Simulation summary

crystal & symmetry & expt. & method & formation energy [eV per atom] \\
\hline
AlSi₃₈BC₃₈N₂ & Pm & - & DFT-r2SCAN & -0.3 \\
CaPdAs & Pnma & - & DFT-r2SCAN & -1.1 \\
tetragonal BiOBr & P4/nmm & formation enthalpy = -297 kJ/mol & HSE06+D3 & -1.2 \\
Cs2PbF6 & P-3m1 & - & DFT-r2SCAN & -2.7 \\